## gaseous SeO2Cl2, name: dichlorodioxoselenium
ωB97M-V//ωB97X-D3(BJ) results
O 2p share of the orbital emptied by vertical ionization: 92 %
Cl 3p share of the orbital emptied by vertical ionization: 7 %
root-mean-square radius of the orbital emptied by vertical ionization: 1.7 Å

## GeCl$_3$⁺ + GeH$_3$ + 2e⁻ channel in electron ionization of gas-phase Ge(GeH$_3$)Cl$_3$
r2SCAN-D4//ωB97X-D3(BJ) results
remark: not checked against measurements
thermochemical threshold energy at 0 K: 11.30 eV

## non-crystalline Al$_2$O$_3$ with 7.2 surface OH groups per square nanometer, reaction O-H* + MoO2Cl2 → O-MoO2Cl* + HCl at a full inhibitor layer of iodoethane (bound by EtI + H* → C2H5* + HI; 4.5 per nm²), slab cell with a surface area of 1.11 nm²
optB88-vdW//r2SCAN+rVV10 results
remark: not checked against measurements; one patch of a glass that a learned potential made; the slab has a lower form
reaction energy (from the separated reactants to the adsorbed products): -0.58 eV

## non-crystalline In–Ga–Zn oxide with [In]:[Ga]:[Zn] = 10:1:1, O atom (bonded to 3 In; 3.31 Å from the defect) at an O vacancy holding one H (charge -1; as H on metal; the missing O was bonded to 3 In; nearest metals In at 2.1 Å, In at 2.1 Å, In at 3.1 Å, In at 3.6 Å and Ga at 3.7 Å)
LAK on r2SCAN geometries results
remark: such values missed their lab check; a learned potential made the glass; it may ionize in a larger cell; metals trap two of the electrons, and in HSE06 such forms are almost never as stable as charge +1; includes a lasting rearrangement of the glass
quadrupole coupling C_Q of ¹⁷O: 3.93 MHz

## InGaZnO4 (R3m) with Mg on 11.1% of the Zn sites (1.4×10²¹ cm⁻³), crystal with Ga and Zn in separate layers, periodic array of neutral dopants, at the undoped r2SCAN lattice, no spin-orbit coupling
DFT (r2SCAN) results
remark: not checked against measurements
number of free carriers per dopant in the host's bands: 0.00

## gas-phase reaction MoH2Cp2 → MoHCp2 + H
ωB97M(2)//PBE0-D3(BJ) results
remark: not checked against measurements
reaction enthalpy at 298 K: 290.4 kJ/mol

## one Sn atom in Mo(111) (substitutional site, top surface layer)
BEEF-vdW on rescaled rev-vdW-DF2 geometries results
remark: the same calculation in rev-vdW-DF2 missed its lab check on pure metals
substitution energy (Sn taken from solid α-Sn, Mo returned to solid Mo): -1.79 eV
segregation energy (from the like site 5.2 Å deep, negative if this site is favored): -2.90 eV

## Σ13 (510)[001] symmetric tilt grain boundary in C11b MoSi2
RPBE results
remark: not checked against measurements
grain boundary energy: 1.497 J/m²

## Hacac adsorbed on Ru/Si-terminated CsCl-type RuSi(110), Hacac: acetylacetone (enol)
rev-vdW-DF2 results
zero-point energy change on adsorption: 0.03 eV
net Bader charge on the adsorbate: -0.81 e
work function change on adsorption (one adsorbate per 0.97 nm²): -0.68 eV
highest harmonic wavenumber of the adsorbate: 3042 cm-1

## Rh2Sb (Pnma), r2SCAN structure, axes b < a < c
r2SCAN + spin-orbit coupling + Boltzmann transport with a constant mean free path results
remark: the same calculation in r2SCAN missed its lab check
ordinary weak-field Hall coefficient at 295 K (negative if electron-like) (field along a): 0.012 ×10⁻¹⁰ m³/C
ordinary weak-field Hall coefficient at 295 K (negative if electron-like) (field along b): 9.80 ×10⁻¹⁰ m³/C
ordinary weak-field Hall coefficient at 295 K (negative if electron-like) (field along c): 3.71 ×10⁻¹⁰ m³/C
ordinary weak-field Hall coefficient at 295 K (negative if electron-like) (averaged over directions): 4.51 ×10⁻¹⁰ m³/C

## Mg-Si co-doped h-BN-like GaN (8.33% Mg, 8.33% Si of cation sites), constrained to be planar, unstressed, disorder represented by a single Ga$_{40}$Mg$_4$Si$_4$N$_{48}$ quasirandom cell
HSE06 on r2SCAN+rVV10 geometries results
remark: this method missed its lab check
theoretical band gap (counting any defect levels): 2.80 eV

## Ca2 Ge3 Li1 (Pnnm), DFT-r2SCAN optimised structure, c$_0$ < a$_0$ < b$_0$
DFT (PBEsol) results
product ρλ of resistivity and mean free path (constant mean free path, along a): 74.5 ×10⁻¹⁶ Ω m²
product ρλ of resistivity and mean free path (constant mean free path, along b): 561 ×10⁻¹⁶ Ω m²
product ρλ of resistivity and mean free path (constant mean free path, along c): 17.7 ×10⁻¹⁶ Ω m²
product ρλ of resistivity and mean free path (constant mean free path, from the conductivity's mean over directions): 41.8 ×10⁻¹⁶ Ω m²

## bare Co(0001), reaction MoO2Cl2 → MoO2Cl* + Cl* at a full inhibitor layer of aniline (bound by aniline → C6H6N* + ½ H2; 2.0 per nm²), less one molecule per cell,, 1.47 nm² cell
optB88-vdW//r2SCAN+rVV10 results
remark: not checked against measurements; from a constrained structure, not a true saddle
transition-state energy (relative to the separated reactants): -2.39 eV
activation barrier (from the adsorbed state): 0.32 eV

## ZB InP, Nb dopant on an In site ($\mathrm{Nb_{In}}$), charge state 0, 2 unpaired spins, defect concentration 1e20 cm⁻³
r2SCAN + T-matrix and Boltzmann transport results
remark: this method missed its lab check; leaves out scattering by the defect's spin or reorientation
mean phonon-defect scattering rate from the force-constant change alone (0.5 THz): 0.014 ns⁻¹
mean phonon-defect scattering rate from the force-constant change alone (1 THz): 0.34 ns⁻¹
mean phonon-defect scattering rate from the force-constant change alone (1.5 THz): 3.4 ns⁻¹
mean phonon-defect scattering rate from the force-constant change alone (2 THz): 20 ns⁻¹
mean phonon-defect scattering rate from the force-constant change alone (3 THz): 14 ns⁻¹

## the gas-phase dissociative ionization e⁻ + ReO2Me → ReO2⁺ + CH3 + 2 e⁻
PBE0-D3(BJ)//ωB97X-D3(BJ) results
remark: not checked against measurements; a ground state's spin is unsure
thermochemical threshold energy at 0 K: 12.62 eV

## isolated neutral I–Hf diatomic system, lowest electronic state found, head-on collision, vs. center-of-mass energy
scalar-relativistic CCSD(T) results
remark: not checked against measurements; lacks spin-orbit coupling, which matters here; less sure, as one determinant describes the pair poorly
distance of closest approach (at 1 eV): 2.058 Å
distance of closest approach (at 3 eV): 1.980 Å
distance of closest approach (at 10 eV): 1.810 Å

## the gas-phase protolysis TaCl5 + H2O2 → Ta(OOH)Cl4 + HCl
ωB97X-D3(BJ) results
Ta-Cl distance (reacting bond in the first reactant): 2.27 Å
Ta-Cl Mayer bond order (reacting bond in the first reactant): 1.22
Hirshfeld charge on the Ta in the first reactant: 0.61 e
H-O distance (reacting bond in the second reactant): 0.97 Å
H-O Mayer bond order (reacting bond in the second reactant): 0.98

## isolated neutral Kr–Ta diatomic system, ΔE = E$_{pair}$ − ΣE_atom, lowest electronic state identified
scalar-relativistic ωB97M-V results
remark: not checked against measurements; lacks spin-orbit coupling, which matters here
interaction energy (1.8 Å apart): 9.646 eV
interaction energy (2 Å apart): 4.449 eV
interaction energy (2.2 Å apart): 2.067 eV
interaction energy (2.4 Å apart): 1.003 eV
interaction energy (2.6 Å apart): 0.527 eV
interaction energy (2.8 Å apart): 0.296 eV

## F on O's site in amorphous In-Ga-Zn oxide (In:Ga:Zn = 1:2:1), at an O site originally bonded to Ga at 1.84 Å, Ga at 1.93 Å, In at 2.10 Å, Zn at 2.30 Å
HSE06 (relaxed in HSE06) results
remark: a learned potential made the glass; not checked against measurements; one site in one model
reaction energy of filling the O vacancy (negative if favourable) (from ½F2, charge 0 when empty and +1 when filled, Fermi level at the conduction band minimum): -3.56 eV
reaction energy of filling the O vacancy (negative if favourable) (from ½F2, charge +2 when empty and +1 when filled, Fermi level at the conduction band minimum): -4.36 eV

## gas-phase dissociative ionization e⁻ + Zn(CH2Ph)Cl → Zn(CH2Ph) + Cl⁺ + 2 e⁻
ωB97M-V//ωB97X-D3(BJ) results
remark: not checked against measurements
thermochemical threshold energy at 0 K: 17.57 eV

## SiMeCl3 adsorbed on α-cristobalite SiO2(101) with 4.9 single silanols per nm², adsorbed without dissociation, 0.61/nm²
r2SCAN+rVV10 results
shortest hydrogen bond (O-H···Cl, from the surface's H to the acceptor): 2.53 Å
largest change in Si-Cl bond length on adsorption: 0.017 Å
largest change in Si-C bond length on adsorption: -0.007 Å
largest change in C-H bond length on adsorption: 0.001 Å

## the reaction CH2CHCHCHO* + O* → CH2CHCHCO* + OH* on Rh(111)
rev-vdW-DF2 results
C-H distance in the transition state (breaking bond): 1.45 Å
H-O distance in the transition state (forming bond): 1.36 Å
magnitude of the transition state's imaginary frequency (rigid slab): 1590 cm-1
net Bader charge on the adsorbate in the transition state: -1.03 e
zero-point correction to the forward barrier: -0.17 eV

## gaseous WF5(NHMe), name: pentafluoro(methylamido)tungsten
ωB97M-V without VV10//ωB97X-D3(BJ) results
remark: not checked against measurements
mean static electronic polarizability: 10.5 Å³

## ion-pair production in the gas phase (e + FeBr$_2$(CO) → CO⁺ + FeBr$_2$⁻ + e)
B2GP-PLYP-D3(BJ)//ωB97X-D3(BJ) results
remark: not checked against measurements; spin-contaminated
thermochemical threshold energy at 0 K: 12.44 eV